Q: What does r2SCAN give for the 19 non-hydroxyl O atoms (those within 4 Å of the defect) at an O vacancy holding two H (charge +2; as one H on metal and a hydroxyl; the missing O was bonded to 1 In, 1 Ga and 1 Zn; nearest metals Zn at 1.9 Å, In at 2.1 Å, Ga at 2.7 Å, Zn at 3.4 Å and Zn at 3.4 Å) in amorphous InGaZnO4 of low density (5.53 g/cm³) (remark: not checked against measurements; a learned potential made the glass; without the cell's charged background, about 0.2 eV higher per unit of positive charge)?
A: The mean O 1s binding energy shift in the initial-state approximation, relative to the same atoms without the defect is 0.16 eV.